the water-solvated [Mg(NO3)(OH)(H2O)4] complex (octahedral, singlet, ligand bound by 1 O; ligand, in any protonation state: nitrate) was studied in B3LYP-D4/C-PCM with 12 explicit outer waters, where its mean bond length from Mg to the ligand's O equals 2.161 Å, its mean bond length from Mg to hydroxide equals 2.015 Å, its mean bond length from Mg to water equals 2.115 Å, its number of hydrogen bonds donated to the outer waters equals 7 and its number of hydrogen bonds accepted from the outer waters equals 5.